First-principles data

## gas-phase reaction GaCl(NH2)2 → Ga(NH2)2 + Cl
PBE0-D3(BJ) results
Ga-Cl distance to the leaving ligand in the reactant: 2.136 Å
total Wiberg-Mayer bond order to the leaving ligand: 0.94
relaxed force constant of the bond that breaks: 236 N/m
Bader charge on the leaving ligand in the reactant: -0.62 e
electronic dissociation energy to unrelaxed fragments: 453 kJ/mol